nitrogen-vacancy–fluorine complex near the interface of Si3N4-capped polar GaN, 1.5 Å into the amorphous Si3N4 from interface 1, the Ga face, (0001), of GaN against Si3N4
functional: HSE06
remark: one site in one model; the defect moves or rebonds away from this site; not checked against measurements
passivation reaction energy E_r (products minus reactants) using F2 molecules as the reference, with the Fermi level halfway between the GaN band edges: -3.99 eV
passivation reaction energy (negative if exothermic) from HF, releasing 1/2 H2, Fermi level at mid-gap of GaN: -1.08 eV